Calculated properties

* Bi2ZnRa2 (space group Ibam): PBEsol K0 30 GPa
* GaCoGe (space group P4/nmm): LDA (remark: doubtful) K0 135 GPa
* Mn2VZrHf2Si4 (space group Cm): PET-OMat-S (machine-learned potential) K0 160 GPa
* Bi3SbS2Se4 (space group Pm): rVV10 K0 38 GPa
* Sb4AsTe7 (space group P-3m1): rVV10 K0 37 GPa
* NiCaBa (space group P21/m): PBEsol K0 18 GPa
* MgRh3In2 (space group P-3m1): PBEsol K0 163 GPa
* Zn2Hg2S3Te (space group P3m1): MACE-MPA-0 (machine-learned potential) K0 45 GPa
* GaPd2RhSc4 (space group R-3m): MACE-MPA-0 (machine-learned potential) K0 96 GPa
* TaCuZn2 (space group Cmmm): r2SCAN K0 152 GPa
* V3NbO10 (space group Pm): HISS K0 85 GPa
* VTa5Si2 (space group P-4m2): PET-OMat-S (machine-learned potential) K0 189 GPa